Q: What does PBEsol on HSE06 geometries give for an interstitial molybdenum atom in wurtzite GaN (charge +1, spin 1/2, about C3v symmetry, nucleus: Mo with 6 N at 2.25 to 2.36 Å and 6 Ga at 2.30 to 2.69 Å, part of the defect and with the most spin) (remark: not checked against measurements)?
A: The quadrupole coupling eQVzz/h of ⁹⁵Mo is -4.17 MHz.